Simulation summary

AgN2NaO6 (#148) | hybrid DFT (HSE06) | mass density: 3.207 g/cm3 | average nearest-neighbour interatomic distance: 1.491 Å | a-axis lattice constant: 5.168 Å | lattice constant c: 17.12 Å | mean bond length at the Na site for 6-fold coordination: 2.401 Å | mean bond length at the Ag site for 6-fold coordination: 2.517 Å
BiGaO4 (#65), shear strain of +2.25% between the [100] and [001] directions | DFT (PBEsol) (remark: doubtful) | min. optical phonon freq. at Γ (imag. as negative): 88.19 1/cm